Simulation summary

Calculations on CrPbF6 (#148) with r2SCAN meta-GGA yield an elastic constant C44 of 21.03 GPa, a largest spin moment on one atom of 1.723 μB, a Poisson's ratio (Hill average) of 0.287, a longitudinal speed of sound in a polycrystal of 2.351 km/s, a transverse speed of sound in a polycrystal of 1.285 km/s and an elastic Debye temperature of 173.7 K.
With PET-OMat-S (machine-learned potential), we obtain for In2Al5As4P3 (R3m) an elastic constant C44 of 32.87 GPa, a Poisson's ratio (Hill average) of 0.264, a Vickers hardness (empirical estimate) of 5.578 GPa, a longitudinal speed of sound in a polycrystal of 5.537 km/s, a transverse speed of sound in a polycrystal of 3.136 km/s and an elastic Debye temperature of 360.4 K.
Calculations on Ga2Cu2ScMg (#164) with PET-OMAD-S (machine-learned potential) yield an elastic constant C44 of 36.29 GPa, a Poisson's ratio (Hill average) of 0.251, a longitudinal speed of sound in a polycrystal of 4.953 km/s, a transverse speed of sound in a polycrystal of 2.854 km/s and an elastic Debye temperature of 376.9 K.
Calculations on Ti2BP (#194) with PET-OMAD-S (machine-learned potential) yield an elastic constant C44 of 149.9 GPa, a Poisson's ratio (Hill average) of 0.234, a longitudinal speed of sound in a polycrystal of 8.264 km/s, a transverse speed of sound in a polycrystal of 4.871 km/s and an elastic Debye temperature of 681.8 K.